## TS2 for the aqueous H3PO4 cleavage of the Mo-N bond in the MoO2(OH)-NHMoO2OH cluster modelling an oxidized Mo nitride surface, 3 further explicit waters, etchant at 1 mol/L, a path on which the metal first binds the new group; at this point: H transfer
B3LYP-D4/C-PCM results
Mo–N(leaving group) distance: 2.210 Å
imaginary frequency magnitude: 373 cm^-1

## titanium aluminide (TiAl) [P4/mmm], freestanding [110]-oriented nanowire, 1.71 nm in diameter,, 4-atom-cell indexing, 40-atom period of composition Al20Ti20, T = 300 K, transport along the wire axis
r2SCAN meta-GGA results
remark: not checked against measurements; magnetic here, unlike the bulk, perhaps spuriously
ballistic conductance: 11.6 G₀
ballistic conductance per unit cross-sectional area: 0.392 ×10¹⁵ S/m²
ratio of ballistic conductance per cross-sectional area to that of the bulk: 0.467
relative conductivity σ/σ_bulk (constant-τ approximation, same τ for both): 0.305
G↑/(G↑ + G↓) in the ballistic limit (↑ = majority spin): 50 %